crystal & symmetry & system & method & mean distance to the nearest neighbour [Å] & shortest distance from Re to its first shell of neighbours [Å] & longest distance from Re to its first shell of neighbours [Å] \\
\hline
YRe2SiC & Cmcm & +1.5% shear strain between [001] and [010] & PBEsol & 2.194 & 1.922 & 1.959 \\